Simulation summary

Task: estimate the an optimally tuned hybrid (PBE-based, with a spin-orbit correction) result for tetragonal NaO6RbTa2 (P4/mmm).
Answer: calculated excess of the least direct gap over the band gap, by the optimally tuned hybrid 0.31 eV

Task: estimate the an optimally tuned hybrid (PBE-based, with a spin-orbit correction) result for orthorhombic Br3CdIn (Pnma).
Answer: calculated excess of the least direct gap over the band gap, by the optimally tuned hybrid 0.34 eV